Computed values

Formula; Symmetry; Case; Functional; Remark; Result
pristine (001) facet of m-HfO2; -; O atom (bonded to N, and to 2 Hf of the surface) of intact adsorbed N2O, at a coverage of 0.95/nm²; r²SCAN+rVV10; the surface is metastable, as it has a lower form; "internuclear distance of the oxygen-nitrogen bond 1.38 angstrom; minimum adsorbate–substrate bond length d(O–Hf) 2.19 angstrom; O-Hf bond length to surface (max) 2.26 angstrom; height relative to the topmost heavy atom of the surface before adsorption 0.4 angstrom"
H adsorbed on the Al/Rh-terminated RhAl(110) surface with 15.8 preadsorbed Rh atoms per nm²; -; slab area 1.01 × 10⁻¹⁴ cm² per cell; RPBE//rev-vdW-DF2; the same calculation in rev-vdW-DF2 missed its lab check on clean surfaces; "formation energy referenced to gas-phase H2 -0.47 eV; adsorption energy relative to that on the clean surface (positive = destabilized) -0.11 eV"
bare CoSi2(111), ending in a Si-Co-Si trilayer; -; ordered monolayer of the carboxylic acid C5H10O2 (R-COOH → RCOO* + ½ H2, R = butyl), 5.47 × 10¹⁴ molecules/cm², 2 per cell; rev-vdW-DF2; "not checked against measurements; includes a rearrangement of the surface"; "energy change per molecule on reaction of the gas with the uncoated surface (negative if energy is released) -1.00 eV; reaction energy per unit area relative to the uncoated surface and gas-phase molecules (negative = favorable) -5.5 eV/nm²"
gaseous Ge(tBu)Cl3; -; name: (tert-butyl)trichlorogermane; binary-encounter-Bethe (BEB) theory on G0W0 levels//ωB97X-D3(BJ); not checked against measurements; "electron-impact TICS at 100 eV 23.6 Å²; electron-impact TICS at 200 eV 18.2 Å²; electron-impact TICS at 500 eV 10.4 Å²; electron-impact TICS at 1000 eV 6.26 Å²"
iodine-doped 2H-MoSe2 (P63/mmc) at a doping level of 3.2×10²⁰ atoms/cm³ (1% Se-site substitution); -; layered bulk, neutral dopants in a periodic supercell, undoped r2SCAN+rVV10 lattice parameters, without SOC; TASK on r²SCAN+rVV10 geometries; "not checked against measurements; its carriers are neither clearly free nor bound"; "calculated average energy above Ev of the dopant-induced gap band in the majority-spin channel 1.15 eV; calculated offset from the valence band maximum to the bottom of the majority-spin in-gap dopant band 1.08 eV; calculated in-gap impurity band (IB) upper edge for majority spin (VBM = 0) 1.22 eV; occupancy of the majority-spin in-gap impurity band 47 %; proportion of the impurity-induced majority-spin gap states residing on iodine 7 %; projection of the spin-up (majority) in-gap impurity band onto the atoms adjacent to I 50 %"
β-Si3N4(0001) surface with 6.0 NH2 groups and 6.0 NH groups per nm²; -; etch step (*N)2(*NH)SiH + HCl(g) → (*N)2(*NH)SiCl + H2(g) (HCl replacing H), simulation box with 1.50 nm² in-plane area; transition-state theory on r²SCAN+rVV10; "this method missed its lab check on barriers; a higher saddle may lie on the way; a proton is already shared or passed in the adsorbed state"; "log10(k/s⁻¹) for barrier crossing from the adsorbed state at 25 °C -17.9; log10(k/s⁻¹) for barrier crossing from the adsorbed state at 250 °C -4.4; log10(k/s⁻¹) for barrier crossing from the adsorbed state at 600 °C 2.9"
amorphous InGaZnO4 with 6.9 OH per nm²; -; "surface O atom (bonded to Ga, and to Zr of the adsorbate; 0.4 Å below the adsorbate-free surface's top heavy atom) beside the adsorbed product of the step O-H* + O-Zr(NEtMe)3* → (O)2Zr(NEtMe)2* + HNEtMe (earlier: Zr(NEtMe)4 binds at O-H and loses NEtMe as HNEtMe), coverage 0.86 per nm²"; r²SCAN+rVV10; "one small patch, and a learned potential made the glass; the surface is metastable, as it has a lower form; the product may have lower forms"; "internuclear distance of the oxygen-gallium bond 1.79 angstrom; O(surface)-Zr(adsorbate) bond distance 1.95 angstrom"
Mo5Si3; I4/mcm, tetragonal; structure type W5Si3, tensile axis ∥ [110], other σij = 0; r2SCAN meta-GGA; past the first instability in r2SCAN; "smallest Christoffel matrix eigenvalue ρv² over all directions at 12.5% tensile strain -34.5 GPa; smallest Christoffel matrix eigenvalue ρv² over all directions at 15% tensile strain 25.8 GPa"